crystal & space group & system & functional & remark & isotropic ²⁹Si hyperfine coupling a [MHz] & axial ²⁹Si hyperfine coupling b (A∥ = a + 2b) [MHz] \\
\hline
diamond cubic Si & Fd-3m & complex of a substitutional aluminum impurity and an iron interstitial defect, charge 0, spin 3/2, about Cs symmetry, nucleus: Si with 3 Si at 2.34 to 2.35 Å, 1 Al at 2.47 Å and 1 Fe at 2.76 Å, 2.76 Å from the atom with the most spin, mean of 2 alike & PBEsol on HSE06 geometries & the isotropic part lacks core polarization & -11.5 & -1.14 \\